Simulation summary

a single molybdenum adatom on W(110) whose surface layer is a quarter Al was studied in r2SCAN+rVV10 (remark: the added element's arrangement is assumed), where its distance to the closest W atom at the transition state for the easiest surface hop equals 2.34 Å, its perpendicular height at the transition state for the most favourable hop, referenced to the clean surface's highest atom equals 1.73 Å, its net atomic charge from Bader analysis at the saddle of the easiest hop equals -0.36 e and its magnitude of the Hirshfeld atomic spin population N↑ − N↓ of the adatom at the easiest hop's saddle point equals 1.96 μB.